* K2Ir2Pt2GaAs3 (010) (C2): the study of adsorption in HSE06 (starting from r2SCAN's structures) hybrid-DFT (HSE06) adsorption energy for *C 4.41 eV, CH3 adsorption energy (HSE06) 0.67 eV, difference in adsorption energy (C minus CH3) at the HSE06 level 3.74 eV